First-principles data

r²SCAN+rVV10 with HSE06 band edges predicts that tellurium-site oxygen in monoclinic LaGaTe<sub>2</sub> (P2<sub>1</sub>/m, monoclinic) (site multiplicity 2, Wyckoff letter e, coordinates 0.7 0.25 0.42) (remark: further charges may be stable) has a unpaired electrons (charge 0) of 0.00, a unpaired electrons (charge -2) of 0.00, a unpaired electrons (charge -3) of 1 and a unpaired electrons (charge -4) of 0.00.
r²SCAN with HSE06 band edges gives Na vacancy in Na2CaZrSi2O7F2 (P21/c) (site 4e at 0.11 0.07 0.12) (remark: further charges may be stable) a unpaired electrons (charge 0) of 1 and a unpaired electrons (charge -1) of 0.00.
r²SCAN+rVV10 with HSE06 band edges gives the tellurium self-interstitial in chalcopyrite CuAlTe<sub>2</sub> a unpaired electrons (charge +1) of 1, a unpaired electrons (charge 0) of 0.00, a unpaired electrons (charge -1) of 1 and a unpaired electrons (charge -2) of 0.00.
r²SCAN with HSE06 band edges predicts that fluorine-site sulfur in tetragonal Li<sub>2</sub>GeF<sub>6</sub> (P4<sub>2</sub>/mnm, tetragonal) (crystallographic position 8j, x/a = 0.31, y/b = 0.31, z/c = 0.35) (remark: further charges may be stable) has a unpaired electrons (charge +3) of 0.00, a unpaired electrons (charge +2) of 1, a unpaired electrons (charge +1) of 0.00, a unpaired electrons (charge 0) of 1 and a unpaired electrons (charge -1) of 0.00.
r²SCAN+rVV10 with HSE06 band edges predicts that the sulfur self-interstitial in layered monoclinic GeS<sub>2</sub> has a unpaired electrons (charge +2) of 0.00, a unpaired electrons (charge +1) of 1, a unpaired electrons (charge 0) of 0.00 and a unpaired electrons (charge -2) of 0.00.
r²SCAN with HSE06 band edges gives aluminum-site manganese in β-Ca<sub>3</sub>Al<sub>2</sub>N<sub>4</sub> a unpaired electrons (charge +3) of 1, a unpaired electrons (charge +2) of 2, a unpaired electrons (charge +1) of 3, a unpaired electrons (charge 0) of 4 and a unpaired electrons (charge -1) of 5.
r²SCAN with HSE06 band edges predicts that a phosphorus vacancy defect in tetragonal MgP<sub>2</sub> (P4<sub>3</sub>2<sub>1</sub>2, tetragonal) (site 8b, x/a = 0.02, y/b = 0.02, z/c = 0.63) has a unpaired electrons (charge +1) of 0.00, a unpaired electrons (charge 0) of 1 and a unpaired electrons (charge -1) of 0.00.
r²SCAN with HSE06 band edges predicts that boron-site silicon in cristobalite-type BPO<sub>4</sub> has a unpaired electrons (charge +1) of 0.00, a unpaired electrons (charge -1) of 0.00, a unpaired electrons (charge -2) of 1 and a unpaired electrons (charge -3) of 0.00.
r²SCAN+rVV10 with HSE06 band edges gives tellurium-site oxygen in B8 MgTe a unpaired electrons (charge +1) of 1 and a unpaired electrons (charge 0) of 0.00.
r²SCAN+rVV10 with HSE06 band edges predicts that a cadmium vacancy defect in tetragonal Cd<sub>4</sub>BeSe<sub>5</sub> (I-4, tetragonal) (remark: further charges may be stable) has a unpaired electrons (charge +2) of 0.00, a unpaired electrons (charge 0) of 0.00, a unpaired electrons (charge -1) of 1 and a unpaired electrons (charge -2) of 0.00.
r²SCAN with HSE06 band edges gives antimony-site manganese in cubic NaBa<sub>4</sub>Sb<sub>3</sub>O<sub>12</sub> (Im-3m, cubic) a unpaired electrons (charge +2) of 0.00, a unpaired electrons (charge +1) of 1, a unpaired electrons (charge 0) of 2, a unpaired electrons (charge -1) of 3 and a unpaired electrons (charge -2) of 4.
r²SCAN+rVV10 with HSE06 band edges gives interstitial Se in SnSiSe3 (P21/c) a unpaired electrons (charge +2) of 0.00, a unpaired electrons (charge +1) of 1, a unpaired electrons (charge 0) of 0.00 and a unpaired electrons (charge -2) of 0.00.
r²SCAN+rVV10 with HSE06 band edges predicts that the bismuth self-interstitial in tetragonal Ba<sub>4</sub>Bi<sub>2</sub>O (I4mm, tetragonal) (remark: further charges may be stable) has a unpaired electrons (charge +3) of 0.00, a unpaired electrons (charge +1) of 0.00, a unpaired electrons (charge 0) of 1 and a unpaired electrons (charge -1) of 0.00.
r²SCAN+rVV10 with HSE06 band edges gives a sodium vacancy defect in double perovskite Cs<sub>2</sub>NaErCl<sub>6</sub> (remark: further charges may be stable) a unpaired electrons (charge +1) of 0.00, a unpaired electrons (charge 0) of 1 and a unpaired electrons (charge -1) of 0.00.
r²SCAN with HSE06 band edges gives antimony-site nitrogen in half-Heusler TaRuSb (remark: further charges may be stable) a unpaired electrons (charge -4) of 0.00.
r²SCAN with HSE06 band edges gives Al on Zn's site in La2ZnPtO6 (P21/c) a unpaired electrons (charge +1) of 0.00, a unpaired electrons (charge 0) of 1 and a unpaired electrons (charge -1) of 0.00.
r²SCAN with HSE06 band edges gives V on Cu's site in CuAu-ordered CuInS2 (P-4m2) (remark: further charges may be stable) a unpaired electrons (charge +2) of 2 and a unpaired electrons (charge +1) of 3.
r²SCAN+rVV10 with HSE06 band edges gives a nitrogen vacancy defect in triclinic C<sub>20</sub>H<sub>10</sub>BF<sub>2</sub>N<sub>3</sub>S<sub>4</sub> (P-1, triclinic) (lattice site 2i, frac. coords [0.26, 0.86, 0.28]) a unpaired electrons (charge 0) of 1 and a unpaired electrons (charge -1) of 0.00.
r²SCAN with HSE06 band edges gives C on O's site in calcite-type ScBO3 (R-3c) a unpaired electrons (charge +4) of 0.00, a unpaired electrons (charge +3) of 1, a unpaired electrons (charge +2) of 0.00, a unpaired electrons (charge +1) of 1, a unpaired electrons (charge 0) of 0.00 and a unpaired electrons (charge -1) of 1.
r²SCAN+rVV10 with HSE06 band edges predicts that sulfur-site fluorine in monoclinic BiInS<sub>3</sub> (P2<sub>1</sub>/m, monoclinic) (site multiplicity 2, Wyckoff letter e, coordinates 0.43 0.25 0.15) (remark: further charges may be stable) has a unpaired electrons (charge +1) of 0.00 and a unpaired electrons (charge 0) of 1.
r²SCAN with HSE06 band edges predicts that a copper vacancy defect in monoclinic CuCdGaS<sub>3</sub> (Cm, monoclinic) (remark: further charges may be stable) has a unpaired electrons (charge 0) of 1 and a unpaired electrons (charge -1) of 0.00.
r²SCAN with HSE06 band edges gives lithium at an interstitial site in aragonite-type BaCO<sub>3</sub> (remark: further charges may be stable) a unpaired electrons (charge +1) of 0.00 and a unpaired electrons (charge 0) of 1.
r²SCAN with HSE06 band edges predicts that beryllium-site lithium in tetragonal MgBeSe<sub>2</sub> (I-42d, tetragonal) (remark: further charges may be stable) has a unpaired electrons (charge 0) of 1 and a unpaired electrons (charge -1) of 0.00.
r²SCAN with HSE06 band edges gives Si on B's site in BaAl(BO3)F2 (P-62c) a unpaired electrons (charge +1) of 0.00, a unpaired electrons (charge -1) of 0.00, a unpaired electrons (charge -2) of 1 and a unpaired electrons (charge -3) of 0.00.
r²SCAN with HSE06 band edges predicts that the calcium self-interstitial in orthorhombic CaY<sub>2</sub>O<sub>4</sub> (Cmcm, orthorhombic) (remark: further charges may be stable) has a unpaired electrons (charge +2) of 0.00 and a unpaired electrons (charge +1) of 1.
r²SCAN with HSE06 band edges predicts that gallium-site calcium in wurtzite GaN (P6<sub>3</sub>mc, hexagonal) (remark: further charges may be stable) has a unpaired electrons (charge 0) of 1 and a unpaired electrons (charge -1) of 0.00.
r²SCAN with HSE06 band edges predicts that a nitrogen vacancy defect in orthorhombic Mg<sub>2</sub>GeSiN<sub>4</sub> (Pmn2<sub>1</sub>, orthorhombic) (2a position with (x, y, z) = (0, 0.64, 0.65)) (remark: further charges may be stable) has a unpaired electrons (charge +2) of 1, a unpaired electrons (charge +1) of 0.00, a unpaired electrons (charge 0) of 1 and a unpaired electrons (charge -1) of 0.00.
r²SCAN with HSE06 band edges gives antisite sodium on the titanium sublattice in orthorhombic CsNaTiO<sub>3</sub> (Cmcm, orthorhombic) (remark: further charges may be stable) a unpaired electrons (charge 0) of 1, a unpaired electrons (charge -1) of 0.00, a unpaired electrons (charge -2) of 1 and a unpaired electrons (charge -3) of 0.00.
r²SCAN with HSE06 band edges gives tantalum-site titanium in tri-alpha-PbO2-type ZnTa<sub>2</sub>O<sub>6</sub> (direct coordinates 0 0.78 0.25, Wyckoff symbol 4c) (remark: further charges may be stable) a unpaired electrons (charge -1) of 0.00 and a unpaired electrons (charge -2) of 1.
r²SCAN+rVV10 with HSE06 band edges gives tellurium-site arsenic in monoclinic InGa<sub>2</sub>Te<sub>3</sub> (C2/m, monoclinic) (lattice site 4i, frac. coords [0.16, 0, 0.69]) a unpaired electrons (charge 0) of 1 and a unpaired electrons (charge -1) of 0.00.
r²SCAN with HSE06 band edges gives antimony-site tellurium in cubic Na<sub>3</sub>SbO<sub>3</sub> (I-43m, cubic) a unpaired electrons (charge +1) of 0.00, a unpaired electrons (charge 0) of 1 and a unpaired electrons (charge -1) of 0.00.
r²SCAN+rVV10 with HSE06 band edges predicts that a selenium vacancy defect in tetragonal Sr<sub>4</sub>Se<sub>3</sub>S (P4/mmm, tetragonal) (direct coordinates 0.5 0.5 0, Wyckoff symbol 1c) (remark: further charges may be stable) has a unpaired electrons (charge +2) of 0.00, a unpaired electrons (charge +1) of 1 and a unpaired electrons (charge 0) of 0.00.